We ran DD-r2SCAN on a Ta interstitial in β-silicon nitride (space group P63/m) (spin-polarized, total moment 2 μB at charge state +1 and 1 μB at charge state 0) (remark: such values missed their lab check) and found that its 0 K emission peak width (FWHM) for capture of a CBM electron by the +1 charge state is 0.52 eV and its full width at half maximum of the emission band at 0 K for hole capture at charge 0 is 0.56 eV.
When F on C's site next to a vacancy of C in 4H-SiC (space group P63mc) (on the hexagonal site of C and the quasi-cubic site of C, net spin 0 μB at charge +1 and 1 μB at charge 0, in a metastable form at charge 0) is calculated with DD-r2SCAN (remark: it has rearranged away from the named sites; such values missed their lab check), the 0 K emission peak width (FWHM) for capture of a CBM electron by the +1 charge state is 0.38 eV and the full width at half maximum of the emission band at 0 K for hole capture at charge 0 is 0.40 eV.